Calculated properties

A Zn atom (bonded to 4 O; 3.97 Å from the defect) at an O vacancy (charge 0; the missing O was bonded to 4 Zn; nearest metals Zn at 1.7 Å, Zn at 1.7 Å, Zn at 1.8 Å, Zn at 2.4 Å and Zn at 3.2 Å) in amorphous In-Zn oxide (In:Zn = 1:5) was studied in HSE06 on r2SCAN geometries (remark: such values missed their lab check; a learned potential made the glass), where its ⁶⁷Zn quadrupolar coupling constant C_Q equals 18.2 MHz.

Within RPBE//rev-vdW-DF2, the reaction Ru(EtCp)(dmpd)(g) + 29/2 O2(g) → Ru(s) + 14 CO2(g) + 9 H2(g) + H2O(g) (dmpd: 2,4-dimethylpentadienyl) (remark: this method missed its lab check, putting depositions too far uphill) is found to have a reaction energy without zero-point or thermal corrections of -56.34 eV, a ΔG$_{rxn}$ (200 °C, each gas at 1 bar) of -62.23 eV, a ΔG$_{rxn}$ (300 °C, each gas at 1 bar) of -63.20 eV and a ΔG$_{rxn}$ (400 °C, each gas at 1 bar) of -64.20 eV.

Within HSE06 on r2SCAN geometries, an O atom (bonded to 3 Ga; 2.85 Å from the defect) at an O vacancy holding two H (charge +2; as one H on metal and a hydroxyl; the missing O was bonded to 3 Ga; nearest metals Ga at 1.8 Å, Ga at 1.8 Å, Ga at 2.5 Å, Ga at 3.3 Å and Ga at 3.4 Å) in amorphous Ga-Zn oxide (Ga:Zn = 5:1) (remark: such values missed their lab check; a learned potential made the glass) is found to have a C_Q(¹⁷O) of 4.51 MHz.

P on N's site next to P on N's site in wurtzite GaN (P63mc) (charge 0, Cs symmetry, local vibrational mode: the 2nd highest of 4, in a phonon gap) was studied in RPBE at r2SCAN's lattice (remark: its lab check passed, but had no case like this), where its vibrational frequency in the harmonic approximation equals 478 cm⁻¹.

Within DD-PBE0 on HSE06 geometries, the Cd$_\text{Ga}$–Mg$_\text{Ga}$ complex in zinc-blende GaP (F$\bar{4}$3m) (charge -1, spin 1/2, about Cs symmetry, nucleus: P with 3 Ga at 2.33 to 2.35 Å and 1 Mg at 2.48 Å, 3.89 Å from the atom with the most spin) (remark: the isotropic part lacks core polarization) is found to have an A$_{iso}$(³¹P) of 38.2 MHz and a ³¹P dipolar HFC A$_{dip}$ (A∥ = A$_{iso}$ + 2A_dip) of 29.5 MHz.

antipolar Pbca-ZrO$_2$ with 6.25% of the host cations replaced by gallium and 1.56% of the oxygen sites left vacant to compensate (polar-phase (111) in-plane lattice, ε$_∥$ = -1%, this phase in its lowest-energy epitaxial orientation, single quasirandom Zr$_{30}$Ga$_2$O$_{63}$ supercell) was studied in DFT (PBEsol) (remark: not checked against measurements; the polar phase is strongly distorted), where its energy relative to the polar orthorhombic Pca2_1 film equals 2.1 meV per formula unit.

Within DFT (PBEsol), the band of the antisymmetric C-H stretch of CH3 bonded to Al and Ir (the lower in wavenumber of 2 such; one mode per cell) at the reacting site before the step Cl* + AlMe2* → AlMe2Cl (earlier: AlMe2Cl monomer dissociates at its bond to Cl) on bare Ir(111) surface (1.0 nm² per periodic cell) is found to have a mean length of the bonds involved in the stretch of 1.112 Å.

Within binary-encounter-Bethe (BEB) theory on G0W0 levels//ωB97X-D3(BJ), gaseous Hf(OEt)2 (name: diethoxohafnium) (remark: not checked against measurements) is found to have an electron-impact ionisation rate coefficient for Maxwellian electrons at kT = 2 eV of 2.3e-15 m³/s, an electron-impact ionisation rate coefficient for Maxwellian electrons at kT = 3 eV of 1e-14 m³/s, an electron-impact ionisation rate coefficient for Maxwellian electrons at kT = 5 eV of 4.3e-14 m³/s and an electron-impact ionisation rate coefficient for Maxwellian electrons at kT = 10 eV of 1.7e-13 m³/s.

An O atom (bonded to 1 In, 1 Ga and 1 Zn at 1.84 to 2.07 Å) in amorphous In-Ga-Zn oxide (In:Ga:Zn = 2:3:1) (defect-free, quenched sample 8) was studied in HSE06 on r2SCAN geometries (remark: such values missed their lab check; a learned potential made the glass), where its C_Q(¹⁷O) equals 5.86 MHz.

La on Hf's site next to a vacancy of O in HfZrO4 (Pc) (polar orthorhombic phase, Hf and Zr in alternate (001) planes, charge +2, spin 1/2, on the O site with 2 Hf and 1 Zr at a mean 2.11 Å, about C1 symmetry, nucleus: O with 1 Hf at 2.01 Å, 1 Zr at 2.15 Å and 1 La at 2.46 Å, 2.33 Å from the atom with the most spin) was studied in hybrid DFT (HSE06) (remark: the defect's images may have set the spin's place), where its atomic p spin population ρ$_p$ (PAW sphere) equals 0.265 electrons.

Within HSE06 on r2SCAN geometries, a Ga atom (bonded to 5 O at 1.87 to 2.10 Å) in amorphous In-Ga oxide (In:Ga = 1:5) (defect-free, quenched sample 7) (remark: such values missed their lab check; a learned potential made the glass) is found to have a ⁷¹Ga quadrupolar coupling constant C_Q of 21.5 MHz.

thermal ALD of MoSi2 on Si-terminated hexagonal MoSi2(10-11) from Mo((CH3)3CN)2(N(CH3)2)2, then SiHCl3, then H2 (doses: 10 Pa for 2 s then 100 Pa for 10 s then 100 Pa for 10 s, with 5 s purges) was studied in a mean-field microkinetic model on r2SCAN+rVV10//rev-vdW-DF2 (worse than guessing on published processes) (remark: this model missed its lab check; growth from the precursor alone may be false; the model has no sink for the precursor's carbon, so any that stays limits growth; some by-products' volatility is assumed; saturation is unsure, as dense layers rebuild the surface; no growth of MoSi2, with solid Si3N4 favoured; that may be false, as this functional puts deposition too far uphill; a gap in growth may be false, as a full layer can jam in the model), where its net number of Mo atoms deposited per unit area per cycle at 400 °C equals 0.00 atoms/nm² and its net number of Si atoms deposited per unit area per cycle at 400 °C equals 0.00 atoms/nm².

Within DFT (r2SCAN), H_i in amorphous InGaZnO$_4$ (mean over O sites whose first shell is 1 In + 3 Zn) (remark: a learned potential made the glass; not checked against measurements) is found to have a ΔE vs the average O site for the +1 charge state of -0.15 eV.

The Lu$_\text{Hf}$–V$_\text{O}$ complex in baddeleyite-type HfO$_2$ (charge -1, on the O site with 4 Hf at 2.14 to 2.25 Å, atom: Hf with 6 O at 2.05 to 2.23 Å, 2.2 Å from the defect) was studied in DFT (r2SCAN) (remark: the vacancy's electrons may be shared out unevenly), where its QTAIM atomic charge of Hf in the ground state equals 1.97 e and its shift in the QTAIM atomic charge of Hf from its value in the defect-free crystal equals -0.69 e.

the first intermediate in the aqueous cleavage of the Hf-O bond of Hf(OH)3-OHf(OH)3 (a cluster model of HfO2) by HF2⁻ (3 further explicit waters, etchant at 1 mol/L, a path on which the metal first binds the new group; at this point: with the bond whole and a new group other than water on the metal) was studied in ωB97M-V/SMD//B3LYP-D4, where its Hf-O WBO (bond to leaving group) equals 0.44.

An In atom (bonded to 6 O; to 5 O without the defect; 2.58 Å from the defect) at interstitial H (charge +1; as a hydroxyl; nearest metals In at 2.6 Å, In at 2.6 Å, In at 2.8 Å, Ga at 2.8 Å and Ga at 3.0 Å) in amorphous In-Ga mixed oxide with a molar In-to-Ga ratio of 2:1 was studied in LAK on r2SCAN geometries (remark: such values missed their lab check, which had only other elements; a learned potential made the glass), where its C_Q(¹¹⁵In) equals -290 MHz.

Within ωB97M-V/SMD//B3LYP-D4 with 12 explicit outer waters and a learned potential's vibrations, the aqueous conversion of [Mn(C2H3O2)(OH)(H2O)4] (octahedral, sextet, ligand bound by 1 carboxyl O) to [Mn(C2H3O2)(OH)(H2O)3] (trigonal bipyramidal, sextet, ligand bound by 1 carboxyl O) (balanced by liquid water; ligand, in any protonation state: acetate) (remark: not checked against measurements; unsure by about 10 kJ/mol) is found to have a change in standard Gibbs free energy at 25 °C of 29.0 kJ/mol.

Within HSE06 ΔSCF, an N atom (bonded to 3 Si at 1.69 to 1.79 Å; 4.5 Å from the defect's centre; 0.7 Å into the amorphous Si2N2O from the interface) at an N vacancy (charge -1; 3.2 Å into the amorphous Si2N2O from the interface) in a stack of Si$_2$N$_2$O/Si(001) (remark: atoms' shifts narrowly missed their lab check; one small model of the interface) is found to have a N 1s chemical shift from the average binding energy in the bulk-like region of the amorphous Si$_2$N$_2$O in the absence of the defect of -0.62 eV.

Within HSE06 ΔSCF on r2SCAN+rVV10 geometries, a surface Y atom (bonded to 4 O and 2 F, and to Cl of the adsorbate; 0.9 Å below the adsorbate-free surface's top heavy atom) beside reacted SiMe3Cl (split into C3H9Si (on O) and Cl (on Y)) on fluorinated bixbyite Y2O3(111), with 3.1 bridging F per nm² (coverage 0.52 per nm²) (remark: its lab check passed, but had no case like this; its calibration, in a metal, may not carry over; other products may be lower; less sure for a transition metal in a compound) is found to have an Y 3d5/2 binding energy (referenced to the vacuum level of the adsorbate-free surface, calibrated to one measured line) of 161.76 eV.

Within RPBE on r2SCAN geometries, a Pd$_\text{i}$ center in trigonal CW$_2$ (P$\bar{3}$1m) (remark: not checked against measurements) is found to have a Pd defect formation energy (reference: elemental bulk Pd) of 4.28 eV.

The removal of one surface atom as Si(g) on Si$_{0.5}$Ge$_{0.5}$(100) p(2×2) buckled-dimer surface with 1.6 O atoms nm⁻² adsorbed on the initially clean surface (1.23 nm² slab cell) was studied in HSE06//r2SCAN+rVV10 (remark: not checked against measurements; a rebuilt layer, which a real surface needn't reach; an upper bound; one random arrangement of the alloy), where its removal energy at the easiest site found, with any ligands taken from the surface equals 6.22 eV.

The band of the wag of AsH2 bonded to Ge (one mode per cell) at the reacting site after the step AsH3(g) → AsH2* + H* (at the two atoms of one dimer (bare Ge and bare Ge)) on clean Ge(001)-2×1 (2.6 nm² cell) was studied in r2SCAN+rVV10 (remark: not checked against measurements; the product may have lower forms), where its infrared intensity I$_⊥$ (per cell, field perpendicular to the surface plane) equals 4.0 km/mol.

The Hf$_\text{Al}$–O$_\text{i}$ complex in alpha-Al$_2$O$_3$ (most stable configuration of each charge state) was studied in hybrid DFT (HSE06) (remark: not checked against measurements), where its ΔE^f (q = -1, E$_F$ = E$_v$, hydrostatic, ΔV/V$_0$ = -1.5%) equals 446 meV, its ΔE^f (q = -1, E$_F$ = E$_v$, hydrostatic, ΔV/V$_0$ = +1.5%) equals -435 meV, its strain-induced shift in formation energy under -2% in-plane biaxial strain on (001), q = -1, E$_F$ = E$_{VBM}$ equals 917 meV, its strain-induced shift in formation energy under +2% in-plane biaxial strain on (001), q = -1, E$_F$ = E$_{VBM}$ equals -1120 meV, its change in defect formation energy at -1% strain under uniaxial stress along [100] for charge state -1, most favorable orientation, Fermi level at the VBM equals 123 meV and its change in defect formation energy at +1% strain under uniaxial stress along [100] for charge state -1, most favorable orientation, Fermi level at the VBM equals -249 meV.

A surface Au atom (bonded to 2 H and 9 Au; 0.2 Å above the adsorbate-free surface's top heavy atom) beside the adsorbed product of the step H2 → H* + H* (H2 dissociates at a bond to H) on pristine Au(111) (at a coverage of 0.86/nm²) was studied in r2SCAN+rVV10 (remark: the real surface's full reconstruction is left out; the product may have lower forms), where its minimum Au–H bond length equals 1.88 Å, its distance from Au to its farthest bonded H neighbor equals 1.89 Å, its lower end of the Au–Au bond-length range equals 2.85 Å and its longest Au–Au bond equals 3.09 Å.

Within DFT (r2SCAN), Ag on Al's site in YAl3N4 (Cm) (an ordered alloy, on the 2a site with 4 N neighbours at a mean 1.96 Å) is found to have a shortest Ag–N bond length, q = -1 of 2.25 Å, an off-center distance of the Ag dopant, charge state -1 of 0.07 Å, a shortest Ag–N bond length, q = -2 of 2.28 Å and an off-center distance of the Ag dopant, charge state -2 of 0.15 Å.

The reaction CH3* + H* → CH4(g) (recombinative desorption) at two top atoms that face each other across a trough (Al-CH3 and Sb-H) on otherwise clean AlSb(110) surface (in-plane supercell area 1.61 nm²) was studied in transition-state theory on ωB97M-V//r2SCAN+rVV10 (remark: r2SCAN+rVV10 missed its lab check on barriers), where its log10 of the rate coefficient for crossing the barrier, in s⁻¹, at 400 °C equals 2.2, its log10 of the rate coefficient for crossing the barrier, in s⁻¹, at 550 °C equals 4.1 and its log10 of the rate coefficient for crossing the barrier, in s⁻¹, at 700 °C equals 5.3.

An In atom (bonded to 5 O at 2.03 to 2.24 Å; 2.9 Å from the defect's centre; 2.5 Å into the amorphous In2O3 from the interface) at an O vacancy with added NH (charge +5; spin moment 1 μB; 1.3 Å into the amorphous In2O3 from the interface) in a stack of a-HfO$_2$ on a-In$_2$O$_3$ was studied in r2SCAN ΔSCF on HSE06 geometries (remark: atoms' shifts narrowly missed their lab check; one small model of the interface; the mean of any spin-split line; includes a wider rearrangement of the stack; atoms move off their sites; the passivant doesn't stay bonded at the defect), where its In 3d chemical shift from the average binding energy in the bulk-like region of the amorphous In$_2$O$_3$ in the absence of the defect equals 0.84 eV.

Ag on As's site in monoclinic As2Se3 (P21/c) (on the 4e site with 3 Se neighbours at a mean 2.42 Å) was studied in r2SCAN+rVV10 with HSE06 band edges (remark: less sure for a partly filled d or f shell; a charge may not be stable), where its (-1/0) charge transition level above the VBM equals 1.02 eV, its (-1/0) charge transition level below the CBM equals 0.97 eV, its (-2/-1) charge transition level above the VBM equals 1.21 eV and its (-2/-1) charge transition level below the CBM equals 0.79 eV.

Within harmonic transition-state theory on optB88-vdW//rev-vdW-DF2, the reaction Ni(tmeda)Cl* → NiCl* + tmeda* on Ni/Si-terminated NiSi(010) (axes b < a < c) (tmeda: tetramethylethylenediamine) (remark: the same calculation in rev-vdW-DF2 missed its lab check on barriers; the saddle has no imaginary mode on a rigid slab; the surface itself rearranges) is found to have a log10 of the forward rate constant in s⁻¹ at 200 °C of 7.0, a log10 of the forward rate constant in s⁻¹ at 300 °C of 8.0, a log10 of the forward rate constant in s⁻¹ at 400 °C of 8.7 and a log10(k$_{rev}$/s⁻¹) at 300 °C, per site at unit coverages of 8.6.

An O atom (bonded to 2 In and 2 Zn at 2.03 to 2.20 Å) in amorphous 1:3:6 indium-gallium-zinc oxide (quenched structure 5, no defects) was studied in DFT (r2SCAN) (remark: such values missed their lab check; a learned potential made the glass), where its C_Q(¹⁷O) equals -3.13 MHz and its electric field gradient asymmetry parameter equals 0.26.

The H$_\text{i}$–H$_\text{i}$ complex in cubic CaF$_2$ (Fm$\bar{3}$m) (charge 0, D3d symmetry, atom: one of the defect's two H, with 1 H and 3 Ca as neighbours) was studied in DFT (r2SCAN), where its largest eigenvalue of the on-site force-constant matrix (all other atoms held fixed) equals 39.0 eV/Å², its on-site force constant along the intermediate principal axis (all other atoms fixed) equals 1.27 eV/Å², its smallest eigenvalue of the on-site force-constant matrix with all other atoms held fixed equals 1.18 eV/Å² and its ΔZPE (H − D, harmonic approximation) equals 64 meV.

The Ga$_\text{Zr}$–N$_\text{O}$ complex in monoclinic O$_2$Zr (charge +1, spin 1/2, on the O site with 3 Zr at a mean 2.09 Å, about C1 symmetry, nucleus: Ga with 4 O at 1.85 to 2.17 Å and 1 N at 1.93 Å, part of the defect, 1.93 Å from the atom with the most spin) was studied in DD-PBE0 on HSE06 geometries (remark: this charge is never the stable one; the isotropic part lacks core polarization), where its ⁶⁹Ga isotropic hyperfine coupling equals -111 MHz and its anisotropic part (A∥ − a$_{iso}$)/2 of the ⁶⁹Ga hyperfine interaction equals 2.27 MHz.